Simulation summary

With r2SCAN+rVV10, we obtain for TlSe-type GaInTe<sub>2</sub> a magnetization M of 0.00 μ_B/atom. With r²SCAN, we obtain for a (0 1 0) slab of orthorhombic Sc-Co-Al compound ScCoAl (space group Cmcm) a surface energy of 1.56 J/m2.